{"formula": "zinc sulfide", "sg": "P3m1, #156", "case": "+2.4% biaxial (0001) strain at constant perpendicular cell length", "xc": "PET-OMat-S (machine-learned potential)", "energy relative to the unstrained cell [meV/atom]": 11.68, "mean in-plane stress, positive in tension [GPa]": 3.653}
{"formula": "WMoZn₁₂", "sg": "R3̄m, #166", "case": "-1.5% (0001) biaxial strain", "xc": "MACE-MPA-0 (machine-learned potential)", "energy relative to the unstrained cell [meV/atom]": 6.338, "mean in-plane stress, positive in tension [GPa]": -4.301}
{"formula": "SnGeTe2", "sg": "R-3m", "case": "-1% biaxial strain in the (11-20) plane", "xc": "MACE-MPA-0 (machine-learned potential)", "energy relative to the unstrained cell [meV/atom]": 1.578, "mean in-plane stress, positive in tension [GPa]": -0.859}
{"formula": "Al2PCl2Br", "sg": "P2/m", "case": "+4.5% shear strain between [001] and [010]", "xc": "PET-OMat-S+D3(BJ) (machine-learned potential)", "energy relative to the unstrained cell [meV/atom]": 1.420, "shear stress [GPa]": 0.363}
{"formula": "spinel sodium molybdate", "case": "+1% uniaxial deformation along [001]", "xc": "r²SCAN", "energy relative to the unstrained cell [meV/atom]": 0.387, "uniaxial stress, positive in tension [GPa]": 0.914}
{"formula": "Cd5HgSe3Te3", "sg": "Cm", "case": "+0.5% uniaxial strain along [100]", "xc": "DFT-LDA", "energy relative to the unstrained cell [meV/atom]": 0.079, "uniaxial stress, positive in tension [GPa]": 0.187}
{"formula": "WMoSe₄", "sg": "P6̄m2, #187", "case": "+4.5% (0001) biaxial strain", "xc": "r2SCAN+rVV10", "energy relative to the unstrained cell [meV/atom]": 55.69, "mean in-plane stress, positive in tension [GPa]": 9.041}
{"formula": "β-tridymite SiO2", "sg": "P63/mmc", "case": "+0.75% shear strain between [0001] and [1-100]", "xc": "GGA-PBE", "energy relative to the unstrained cell [meV/atom]": 0.132, "shear stress [GPa]": 0.341}
{"formula": "CrMoN2", "sg": "P3m1", "case": "-1.5% biaxial strain in the (0001) plane", "xc": "PET-OMat-S (machine-learned potential)", "energy relative to the unstrained cell [meV/atom]": 8.300, "mean in-plane stress, positive in tension [GPa]": -10.06}
{"formula": "MoSSe", "sg": "P6̄m2, #187", "case": "-2% (0001) biaxial strain", "xc": "GFN1-xTB (tight binding)", "remark": "doubtful: it relaxed to a cell whose proportions differ from the given one's by over 8%", "energy relative to the unstrained cell [meV/atom]": 8.298, "mean in-plane stress, positive in tension [GPa]": -3.627}
{"formula": "rutile (titanium dioxide)", "case": "+3.6% biaxial (001) strain at constant perpendicular cell length", "xc": "GGA-PBEsol", "energy relative to the unstrained cell [meV/atom]": 33.33, "mean in-plane stress, positive in tension [GPa]": 13.31}
{"formula": "silicon-III", "case": "+2% biaxial (001) strain at constant perpendicular cell length", "xc": "PET-OMAD-S (machine-learned potential)", "energy relative to the unstrained cell [meV/atom]": 8.800, "mean in-plane stress, positive in tension [GPa]": 3.743}
{"formula": "Cd₅S₄Se", "sg": "R3m, #160", "case": "+1.6% biaxial (101̄0) strain at constant perpendicular cell length", "xc": "GGA-PBEsol", "energy relative to the unstrained cell [meV/atom]": 4.485, "mean in-plane stress, positive in tension [GPa]": 1.999}
{"formula": "Ru₃NiSi₄", "sg": "Pm, #6", "case": "-3.6% (100) biaxial strain", "xc": "PET-OMat-S (machine-learned potential)", "energy relative to the unstrained cell [meV/atom]": 36.09, "mean in-plane stress, positive in tension [GPa]": -12.49}
{"formula": "WC", "sg": "P63mc", "case": "+2% biaxial strain in the (0001) plane, other dimensions held", "xc": "r²SCAN", "remark": "doubtful", "energy relative to the unstrained cell [meV/atom]": 14.95}
{"formula": "cubic cesium zirconium iodide", "case": "+1.6% (001) biaxial strain", "xc": "DFT-LDA", "energy relative to the unstrained cell [meV/atom]": 1.377, "mean in-plane stress, positive in tension [GPa]": 0.317}
{"formula": "GeSi₃", "sg": "R3m, #160", "case": "+1.5% (0001) biaxial strain", "xc": "r2SCAN+rVV10", "energy relative to the unstrained cell [meV/atom]": 6.260, "mean in-plane stress, positive in tension [GPa]": 3.196}
{"formula": "Li₂IrReO₆", "sg": "R3, #146", "case": "+2% biaxial (0001) strain at constant perpendicular cell length", "xc": "GGA-PBEsol", "energy relative to the unstrained cell [meV/atom]": 7.414, "mean in-plane stress, positive in tension [GPa]": 6.467}
{"formula": "MgZnO₂", "sg": "R3m, #160", "case": "+2% (101̄0) biaxial strain", "xc": "GGA-PBE", "energy relative to the unstrained cell [meV/atom]": 5.465, "mean in-plane stress, positive in tension [GPa]": 3.652}
{"formula": "MnFePtCo₉", "sg": "P3m1, #156", "case": "-1% (0001) biaxial strain", "xc": "SevenNet-0 (machine-learned potential)", "energy relative to the unstrained cell [meV/atom]": 2.200, "mean in-plane stress, positive in tension [GPa]": -3.131}
{"formula": "Cs₂HgO₂", "sg": "I4/mmm, #139", "case": "-1% (001) biaxial strain", "xc": "PET-MAD-S 1.6 (machine-learned potential)", "energy relative to the unstrained cell [meV/atom]": 0.564, "mean in-plane stress, positive in tension [GPa]": -0.318}
{"formula": "MnCoNi₂", "sg": "Pmmm, #47", "case": "-0.75% uniaxial deformation along [010]", "xc": "MEAM (force field)", "energy relative to the unstrained cell [meV/atom]": 0.267, "uniaxial stress, positive in tension [GPa]": -0.997}
{"formula": "monoclinic gallium oxide", "case": "under uniaxial strain of +2% in the [010] direction, other dimensions fixed", "xc": "PET-OMat-S+D3(BJ) (machine-learned potential)", "energy relative to the unstrained cell [meV/atom]": 4.239, "uniaxial stress, positive in tension [GPa]": 6.118}
{"formula": "Ti₄Ni₃P₈", "sg": "P4̄m2, #115", "case": "-0.8% (001) biaxial strain", "xc": "PET-OMat-S (machine-learned potential)", "energy relative to the unstrained cell [meV/atom]": 1.244, "mean in-plane stress, positive in tension [GPa]": -1.857}